According to transition-state theory on ωB97M-V//PBE0-D3(BJ), the gas-phase reaction Si(nPr)Cl3 + HF → SiFCl3 + C3H8 (remark: not checked against measurements; the barrier from the reactants' complex may be much higher) has a log10 of the pseudo-first-order rate coefficient (s⁻¹) at 200 °C under 100 Pa of the co-reactant of -16.2, a log10 of the pseudo-first-order rate coefficient (s⁻¹) at 300 °C under 100 Pa of the co-reactant of -13.0 and a log10 of the pseudo-first-order rate coefficient (s⁻¹) at 400 °C under 100 Pa of the co-reactant of -10.7. According to transition-state theory on r2SCAN-D4//PBE0-D3(BJ), the gas-phase reaction SiEt4 + NH3 → SiEt3(NH2) + C2H6 (remark: not checked against measurements; the barrier from the reactants' complex may be much higher) has a log10 of the pseudo-first-order rate coefficient (s⁻¹) at 200 °C under 100 Pa of the co-reactant of -20.9, a log10 of the pseudo-first-order rate coefficient (s⁻¹) at 300 °C under 100 Pa of the co-reactant of -16.7 and a log10 of the pseudo-first-order rate coefficient (s⁻¹) at 400 °C under 100 Pa of the co-reactant of -13.7. At the transition-state theory on r2SCAN-D4//PBE0-D3(BJ) level, the gas-phase reaction TiCp2Me2 + HF → TiCpMe2F + CpH (remark: not checked against measurements; the barrier from the reactants' complex may be much higher) shows a log10 of the pseudo-first-order rate coefficient (s⁻¹) at 200 °C under 100 Pa of the co-reactant of -2.2, a log10 of the pseudo-first-order rate coefficient (s⁻¹) at 300 °C under 100 Pa of the co-reactant of -1.3 and a log10 of the pseudo-first-order rate coefficient (s⁻¹) at 400 °C under 100 Pa of the co-reactant of -0.6. According to transition-state theory on ωB97M-V//PBE0-D3(BJ), the gas-phase reaction Mo(OtBu)6 + H2O → Mo(OH)(OtBu)5 + tBuOH (remark: not checked against measurements; the barrier from the reactants' complex may be much higher) has a log10 of the pseudo-first-order rate coefficient (s⁻¹) at 200 °C under 100 Pa of the co-reactant of -16.4, a log10 of the pseudo-first-order rate coefficient (s⁻¹) at 300 °C under 100 Pa of the co-reactant of -13.3 and a log10 of the pseudo-first-order rate coefficient (s⁻¹) at 400 °C under 100 Pa of the co-reactant of -11.1. According to transition-state theory on r2SCAN-D4//PBE0-D3(BJ), the gas-phase reaction Sn(NEtMe)4 + HF → SnF(NEtMe)3 + HNEtMe (remark: not checked against measurements; the reactants first form a complex; the barrier from the reactants' complex may be much higher; at the collision or kT/h limit) has a log10 of the pseudo-first-order rate coefficient (s⁻¹) at 300 °C under 100 Pa of the co-reactant of 6.9. At the transition-state theory on CCSD(T)//PBE0-D3(BJ) level, the gas-phase reaction Zn(NEtMe)2 + H2O → Zn(NEtMe)(OH) + HNEtMe (remark: not checked against measurements; the saddle lies below the separated products; the reactants first form a complex; the barrier from the reactants' complex may be much higher) shows a log10 of the pseudo-first-order rate coefficient (s⁻¹) at 200 °C under 100 Pa of the co-reactant of 5.1, a log10 of the pseudo-first-order rate coefficient (s⁻¹) at 300 °C under 100 Pa of the co-reactant of 4.6 and a log10 of the pseudo-first-order rate coefficient (s⁻¹) at 400 °C under 100 Pa of the co-reactant of 4.3. At the transition-state theory on PBE0-D3(BJ) level, the gas-phase reaction SiHMe(OEt)2 + NH3 → SiMe(NH2)(OEt)2 + H2 (remark: not checked against measurements; the barrier from the reactants' complex may be much higher) shows a log10 of the pseudo-first-order rate coefficient (s⁻¹) at 200 °C under 100 Pa of the co-reactant of -13.3, a log10 of the pseudo-first-order rate coefficient (s⁻¹) at 300 °C under 100 Pa of the co-reactant of -10.6 and a log10 of the pseudo-first-order rate coefficient (s⁻¹) at 400 °C under 100 Pa of the co-reactant of -8.7. At the transition-state theory on PBE0-D3(BJ) level, the gas-phase reaction Ti(OtBu)4 + HF → TiF(OtBu)3 + tBuOH (remark: not checked against measurements; the reactants first form a complex; the barrier from the reactants' complex may be much higher) shows a log10 of the pseudo-first-order rate coefficient (s⁻¹) at 200 °C under 100 Pa of the co-reactant of 4.0, a log10 of the pseudo-first-order rate coefficient (s⁻¹) at 300 °C under 100 Pa of the co-reactant of 3.6 and a log10 of the pseudo-first-order rate coefficient (s⁻¹) at 400 °C under 100 Pa of the co-reactant of 3.4. According to transition-state theory on ωB97M-V//PBE0-D3(BJ), the gas-phase reaction Sb(OEt)3 + NH3 → Sb(NH2)(OEt)2 + EtOH (remark: not checked against measurements; the barrier from the reactants' complex may be much higher) has a log10 of the pseudo-first-order rate coefficient (s⁻¹) at 200 °C under 100 Pa of the co-reactant of -7.1, a log10 of the pseudo-first-order rate coefficient (s⁻¹) at 300 °C under 100 Pa of the co-reactant of -5.6 and a log10 of the pseudo-first-order rate coefficient (s⁻¹) at 400 °C under 100 Pa of the co-reactant of -4.5. According to transition-state theory on ωB97M-V//PBE0-D3(BJ), the gas-phase reaction Sn(OtBu)4 + NH3 → Sn(NH2)(OtBu)3 + tBuOH (remark: not checked against measurements; the saddle lies below the separated products; the barrier from the reactants' complex may be much higher) has a log10 of the pseudo-first-order rate coefficient (s⁻¹) at 200 °C under 100 Pa of the co-reactant of -1.9, a log10 of the pseudo-first-order rate coefficient (s⁻¹) at 300 °C under 100 Pa of the co-reactant of -1.2 and a log10 of the pseudo-first-order rate coefficient (s⁻¹) at 400 °C under 100 Pa of the co-reactant of -0.6. According to transition-state theory on PBE0-D3(BJ), the gas-phase reaction GeCl4 + H2S → GeCl3(SH) + HCl (remark: not checked against measurements; the barrier from the reactants' complex may be much higher) has a log10 of the pseudo-first-order rate coefficient (s⁻¹) at 200 °C under 100 Pa of the co-reactant of -9.2, a log10 of the pseudo-first-order rate coefficient (s⁻¹) at 300 °C under 100 Pa of the co-reactant of -7.1 and a log10 of the pseudo-first-order rate coefficient (s⁻¹) at 400 °C under 100 Pa of the co-reactant of -5.5. According to transition-state theory on PBE0-D3(BJ), the gas-phase reaction Co(MeCp)(cod) + NH3 → Co(NH2)(cod) + MeCpH (cod: 1,5-cyclooctadiene) (remark: not checked against measurements; the products need a change of spin; the barrier from the reactants' complex may be much higher) has a log10 of the pseudo-first-order rate coefficient (s⁻¹) at 200 °C under 100 Pa of the co-reactant of -18.8, a log10 of the pseudo-first-order rate coefficient (s⁻¹) at 300 °C under 100 Pa of the co-reactant of -15.0 and a log10 of the pseudo-first-order rate coefficient (s⁻¹) at 400 °C under 100 Pa of the co-reactant of -12.4. According to transition-state theory on CCSD(T)//PBE0-D3(BJ), the gas-phase reaction RuCl3 + H2 → RuHCl2 + HCl (remark: not checked against measurements; the program warned about an electronic state; oxidative addition wasn't searched) has a log10 of the pseudo-first-order rate coefficient (s⁻¹) at 200 °C under 100 Pa of the co-reactant of 0.7, a log10 of the pseudo-first-order rate coefficient (s⁻¹) at 300 °C under 100 Pa of the co-reactant of 1.3 and a log10 of the pseudo-first-order rate coefficient (s⁻¹) at 400 °C under 100 Pa of the co-reactant of 1.8. According to transition-state theory on r2SCAN-D4//PBE0-D3(BJ), the gas-phase reaction B(OiPr)3 + H2O → B(OH)(OiPr)2 + iPrOH (remark: not checked against measurements; the barrier from the reactants' complex may be much higher) has a log10 of the pseudo-first-order rate coefficient (s⁻¹) at 200 °C under 100 Pa of the co-reactant of -7.0, a log10 of the pseudo-first-order rate coefficient (s⁻¹) at 300 °C under 100 Pa of the co-reactant of -5.3 and a log10 of the pseudo-first-order rate coefficient (s⁻¹) at 400 °C under 100 Pa of the co-reactant of -4.2. According to transition-state theory on CCSD(T)//ωB97M-V, the gas-phase reaction NbI5 + NH3 → NbI4(NH2) + HI (remark: not checked against measurements; the barrier from the reactants' complex may be much higher) has a log10 of the pseudo-first-order rate coefficient (s⁻¹) at 200 °C under 100 Pa of the co-reactant of -2.2, a log10 of the pseudo-first-order rate coefficient (s⁻¹) at 300 °C under 100 Pa of the co-reactant of -1.4 and a log10 of the pseudo-first-order rate coefficient (s⁻¹) at 400 °C under 100 Pa of the co-reactant of -0.8. According to transition-state theory on ωB97M(2)//PBE0-D3(BJ), the gas-phase reaction ZrCp(NMe2)3 + HF → ZrCpF(NMe2)2 + HNMe2 (remark: not checked against measurements; the reactants first form a complex; the barrier from the reactants' complex may be much higher) has a log10 of the pseudo-first-order rate coefficient (s⁻¹) at 300 °C under 100 Pa of the co-reactant of 6.4 and a log10 of the pseudo-first-order rate coefficient (s⁻¹) at 400 °C under 100 Pa of the co-reactant of 5.7. According to transition-state theory on CCSD(T)//PBE0-D3(BJ), the gas-phase reaction Si(NCO)4 + NH3 → Si(NCO)3(NH2) + HNCO (remark: not checked against measurements; the barrier from the reactants' complex may be much higher) has a log10 of the pseudo-first-order rate coefficient (s⁻¹) at 200 °C under 100 Pa of the co-reactant of -9.5, a log10 of the pseudo-first-order rate coefficient (s⁻¹) at 300 °C under 100 Pa of the co-reactant of -7.5 and a log10 of the pseudo-first-order rate coefficient (s⁻¹) at 400 °C under 100 Pa of the co-reactant of -6.1. At the transition-state theory on PBE0-D3(BJ) level, the gas-phase reaction CoCp(CO)2 + HF → CoF(CO)2 + CpH (remark: not checked against measurements; the products need a change of spin; the barrier from the reactants' complex may be much higher) shows a log10 of the pseudo-first-order rate coefficient (s⁻¹) at 200 °C under 100 Pa of the co-reactant of -11.7, a log10 of the pseudo-first-order rate coefficient (s⁻¹) at 300 °C under 100 Pa of the co-reactant of -9.1 and a log10 of the pseudo-first-order rate coefficient (s⁻¹) at 400 °C under 100 Pa of the co-reactant of -7.3. According to transition-state theory on ωB97M-V, the gas-phase reaction BiI3 + H2O → BiI2(OH) + HI (remark: not checked against measurements; the saddle lies below the separated products; the barrier from the reactants' complex may be much higher) has a log10 of the pseudo-first-order rate coefficient (s⁻¹) at 200 °C under 100 Pa of the co-reactant of -5.8, a log10 of the pseudo-first-order rate coefficient (s⁻¹) at 300 °C under 100 Pa of the co-reactant of -4.2 and a log10 of the pseudo-first-order rate coefficient (s⁻¹) at 400 °C under 100 Pa of the co-reactant of -3.1. According to transition-state theory on ωB97M(2)//PBE0-D3(BJ), the gas-phase reaction Ge(Me-amd)2 + H2O → Ge(OH)(Me-amd) + HMe-amd (Me-amd: N,N'-dimethylacetamidinato) (remark: not checked against measurements; the barrier from the reactants' complex may be much higher) has a log10 of the pseudo-first-order rate coefficient (s⁻¹) at 200 °C under 100 Pa of the co-reactant of -3.5, a log10 of the pseudo-first-order rate coefficient (s⁻¹) at 300 °C under 100 Pa of the co-reactant of -2.5 and a log10 of the pseudo-first-order rate coefficient (s⁻¹) at 400 °C under 100 Pa of the co-reactant of -1.7. At the transition-state theory on PBE0-D3(BJ) level, the gas-phase reaction MoCpMe(CO)3 + SiH4 → MoCpH(CO)3 + SiH3Me (remark: not checked against measurements; oxidative addition wasn't searched) shows a log10 of the pseudo-first-order rate coefficient (s⁻¹) at 200 °C under 100 Pa of the co-reactant of -17.7, a log10 of the pseudo-first-order rate coefficient (s⁻¹) at 300 °C under 100 Pa of the co-reactant of -14.2 and a log10 of the pseudo-first-order rate coefficient (s⁻¹) at 400 °C under 100 Pa of the co-reactant of -11.7. At the transition-state theory on ωB97M(2)//PBE0-D3(BJ) level, the gas-phase reaction TiCp(OMe)3 + H2 → TiH(OMe)3 + CpH (remark: not checked against measurements) shows a log10 of the pseudo-first-order rate coefficient (s⁻¹) at 200 °C under 100 Pa of the co-reactant of -18.7, a log10 of the pseudo-first-order rate coefficient (s⁻¹) at 300 °C under 100 Pa of the co-reactant of -14.7 and a log10 of the pseudo-first-order rate coefficient (s⁻¹) at 400 °C under 100 Pa of the co-reactant of -11.9. According to transition-state theory on PBE0-D3(BJ), the gas-phase reaction WOCl4 + NH3 → WOCl3(NH2) + HCl (remark: not checked against measurements; the barrier from the reactants' complex may be much higher) has a log10 of the pseudo-first-order rate coefficient (s⁻¹) at 200 °C under 100 Pa of the co-reactant of -3.6, a log10 of the pseudo-first-order rate coefficient (s⁻¹) at 300 °C under 100 Pa of the co-reactant of -2.4 and a log10 of the pseudo-first-order rate coefficient (s⁻¹) at 400 °C under 100 Pa of the co-reactant of -1.6. According to transition-state theory on PBE0-D3(BJ), the gas-phase reaction SiH2Br2 + NH3 → SiHBr2(NH2) + H2 (remark: not checked against measurements; the barrier from the reactants' complex may be much higher) has a log10 of the pseudo-first-order rate coefficient (s⁻¹) at 200 °C under 100 Pa of the co-reactant of -11.7, a log10 of the pseudo-first-order rate coefficient (s⁻¹) at 300 °C under 100 Pa of the co-reactant of -9.1 and a log10 of the pseudo-first-order rate coefficient (s⁻¹) at 400 °C under 100 Pa of the co-reactant of -7.3.